First-principles data

Crystal	Symmetry	System	Method	Remark	Result
bilayer α-In2Se3 with oppositely polarized layers (tetrahedral sides outward) sliding from AbBcA BaCcB into AbBcA CbAaC registry	-	at 4 GPa vertical pressure, sites listed from the bottom up, capitals for anions	r2SCAN+rVV10	not checked against measurements; a layer's own planes slip at some shifts, so it may keep its form only by symmetry	lattice constant (fixed at the lone layer's) 4.028 Å; change in the electrostatic potential step (vacuum above minus below) -93.7 mV; switchable 2D polarization (half the magnitude of the change in the vertical dipole per area) 0.415 pC/m
4H-SiC	P63mc	defect pair of the oxygen interstitial and a boron-on-carbon substitution, 4H, C(k) site, q = +2, S = 1/2, approx. Cs symmetry	DD-PBE0 on HSE06 geometries	-	net spin on all the B atoms 0.26 electrons; net spin on all the C atoms 0.37 electrons; net spin on all the O atoms 0.12 electrons; net spin on all the Si atoms 0.25 electrons